Simulation summary

## RbBaPaO4 in I4mm
DFT (r2SCAN) results
average Bader volume of Rb: 25.0 Å³
average Bader volume of Ba: 26.8 Å³
average Bader volume of Pa: 15.5 Å³
average Bader volume of O: 16.7 Å³

## IrNd3O7 in Pm
DFT (r2SCAN) results
CBM effective mass: 15.00 mₑ

## Ti3Rh3Ga2 in R3m
DFT (r2SCAN) results
occupation n_4p per Ga atom: 2.5
centre of gravity of the occupied Ga 4p states with respect to the Fermi energy: -3.77 eV

## Au2SbZn in C2/m
DFT (r2SCAN) results
principal EFG component Vzz at the Zn site: -6.45 ×10²¹ V/m²
EFG asymmetry parameter η at the Zn site: 0.46
modulus of the zinc nuclear quadrupole coupling e²Qq/h: 19.0 MHz
highest nuclear quadrupole resonance frequency of zinc: 5.50 MHz
principal EFG component Vzz at the Sb site: -9.84 ×10²¹ V/m²
EFG asymmetry parameter η at the Sb site: 0.48

## Fe3Ni4V in I4/mmm
DFT (r2SCAN) results
μ_V: -1.28 Bohr magnetons
μ_Ni: 0.58 Bohr magnetons

## F3HK4 in Pm-3m
DFT (r2SCAN) results
K–F nearest-neighbor distance: 2.69 Å
K–H nearest-neighbor distance: 2.69 Å

## Na4BeAlSi4O12Cl in I-4
DFT (r2SCAN) results
compression modulus: 62 GPa
measured: bulk modulus 62 GPa (tugtupite)

## NbO6Sr2Ti in C2/m
hybrid DFT (HSE06) results
max abs(m) in Ti atomic spheres: 0.31 Bohr magnetons
max abs(m) in Nb atomic spheres: 0.22 Bohr magnetons

## Br6InRb2Sc in R-3
r2SCAN+rVV10 results
effective mass of holes in the a–b plane: 1.1 mₑ
c-axis hole mass mh,c: 1.2 mₑ

## Ga4GdPt2Y in Amm2
DFT (r2SCAN) results
Ga–Ga nearest-neighbor distance: 2.60 Å
Pt–Ga nearest-neighbor distance: 2.63 Å
Gd–Pt nearest-neighbor distance: 2.93 Å
Y–Pt nearest-neighbor distance: 2.94 Å

## BMnW in C2/m
DFT (r2SCAN) results
maximum ρλ over the transport axes: 32.7 ×10⁻¹⁶ Ω m²

## AuPd2Sr8 in C2/m
DFT (r2SCAN) results
single-crystal elastic constant C46: 2.8 GPa